Calculated properties

Within HSE06 hybrid DFT, V6Nb [R-3] is found to have a calculated energy gap of 0.00 eV.
The (100) surface of MnB [Cmcm] (7.3 Å film) was studied in HSE06 hybrid DFT, where its calculated energy gap equals 0.00 eV. When bulk MnB (Pnma) is measured, the band gap is 0 eV (a metal, no gap).
Nb4N5(110) [I4/m, #87] (thickness t = 4.8 Å) was studied in HSE06 hybrid DFT, where its calculated energy gap equals 0.00 eV.
fluorite-type RaF2(110) (thickness t = 6.7 Å) was studied in HSEsol, where its calculated energy gap equals 6.60 eV.
Within r2SCAN meta-GGA, CsKNa2Te2(10-10) [P-3m1, #164] (thickness t = 13.9 Å) is found to have a calculated energy gap of 1.68 eV.
Within rev-vdW-DF2, the (100) surface of Hf4TiC5 [I4/m] (10.8 Å film) is found to have a calculated energy gap of 0.00 eV.
Within PBEsol+DMFT, Nb2AgAuIn2 [Amm2] is found to have a calculated energy gap of 0.00 eV.
A 2D sheet of Ag2BrCl3 [Pm, #6] (1-layer slab) was studied in r²SCAN+D4, where its calculated energy gap equals 0.00 eV.